PBE0 run on stannite copper cadmium tin selenide (space group I-42m), scandium substituting for copper, 1 in 10 (remark: doubtful) finished: theoretical largest gap near EF = 0.725 eV; vs measured: undoped Cu2CdSnSe4 (I-42m): band gap 0.9 eV
HSE run on chalcopyrite-type ZGP finished: theoretical largest gap near EF = 1.936 eV, theoretical energy gap between occupied and unoccupied states = 1.936 eV; vs measured: band gap 2.1 eV (single crystal, 300 K)